{"formula": "PdTi₂W", "sg": "P4/mmm", "xc": "r²SCAN", "energy of formation [eV per atom]": -0.35}
{"formula": "AsO₃Sc", "sg": "Pnma", "xc": "HSE06", "energy of formation [eV per atom]": -2.37}
{"formula": "BiGeTe₃", "sg": "P3̄1m", "xc": "r2SCAN+D4", "energy of formation [eV per atom]": -0.19}
{"formula": "Ca₂SrZn₂", "sg": "Cmmm", "xc": "r²SCAN", "energy of formation [eV per atom]": -0.19}
{"formula": "Nb₈Tc", "sg": "I4/mmm", "xc": "r²SCAN", "energy of formation [eV per atom]": -0.11}
{"formula": "Cs₄O", "sg": "I4₁/amd", "xc": "rev-vdW-DF2", "energy of formation [eV per atom]": -0.68}
{"formula": "F₅NiZn", "sg": "C2/c", "xc": "r2SCAN+U", "energy of formation [eV per atom]": -2.14}
{"formula": "CeCu₂S₄Tl₂", "sg": "C2/m", "xc": "HSE06", "energy of formation [eV per atom]": -0.91}
{"formula": "Zn5SeS4", "sg": "I-4m2", "xc": "r²SCAN", "energy of formation [eV per atom]": -0.95}
{"formula": "GaGeS₃", "sg": "P3̄1m", "xc": "r2SCAN+rVV10", "energy of formation [eV per atom]": -0.49}
{"formula": "K3Tl(TeO3)2", "sg": "P-3", "xc": "HSE06", "energy of formation [eV per atom]": -1.31}
{"formula": "Ag₂Cl₂I", "sg": "Immm", "xc": "HSE06+D3", "energy of formation [eV per atom]": -0.37}
{"formula": "wurtzite-derived Mg2SbN3", "sg": "Cmc21", "xc": "HSE06", "energy of formation [eV per atom]": -0.39}
{"formula": "MnOs", "sg": "Pmma", "xc": "r²SCAN", "energy of formation [eV per atom]": -0.06}
{"formula": "ordered CdSe₀.₇₅S₀.₂₅", "sg": "Pmn2₁", "xc": "r²SCAN", "energy of formation [eV per atom]": -0.77}
{"formula": "SrGe(BO3)2", "sg": "R-3", "xc": "HSE06", "energy of formation [eV per atom]": -2.48}
{"formula": "Ge₂Y", "sg": "Cmcm", "xc": "r²SCAN", "energy of formation [eV per atom]": -0.66}
{"formula": "GaAlAsP", "sg": "R3m", "xc": "r²SCAN", "energy of formation [eV per atom]": -0.58}
{"formula": "Sc6Co2H", "sg": "P21/c", "xc": "r²SCAN", "energy of formation [eV per atom]": -0.21}
{"formula": "Co₃FeGe", "sg": "R3̄m", "xc": "r²SCAN", "energy of formation [eV per atom]": -0.13}
{"formula": "Fe₂O₅Sr₃", "sg": "Immm", "xc": "r²SCAN", "energy of formation [eV per atom]": -2.40}
{"formula": "hafnium oxysulfide (HfOS)", "sg": "P2₁3", "xc": "r²SCAN", "energy of formation [eV per atom]": -2.81}
{"formula": "monoclinic LuAM", "xc": "HSE06", "energy of formation [eV per atom]": -3.49}
{"formula": "NbSe5", "sg": "C2/m", "xc": "rev-vdW-DF2", "energy of formation [eV per atom]": -0.38}